DFT results

In4AlP4Sb (Imm2), +1.5% uniaxial strain along [010]
functional: DFT (PBEsol)
average volume per atom: 26 Å³/atom

Pt2CuGa2 (P-3m1)
functional: DFT (r2SCAN)
average volume per atom: 16 Å³/atom

AgSr2Si (Amm2, orthorhombic)
functional: rev-vdW-DF2
average volume per atom: 30 Å³/atom

CuNi (P-6m2, hexagonal)
functional: SCAN
average volume per atom: 11 Å³/atom

Pd5Sn (R32)
functional: hybrid DFT (HSE06)
average volume per atom: 16 Å³/atom

Ba2NF (R-3m), +2.4% biaxial strain in the (0001) plane
functional: r²SCAN+D4
average volume per atom: 23 Å³/atom

MgZn2As2 (P-3m1)
functional: DFT (r2SCAN)
average volume per atom: 19 Å³/atom

pyrite-type CdO2
functional: r²SCAN+D4
average volume per atom: 12 Å³/atom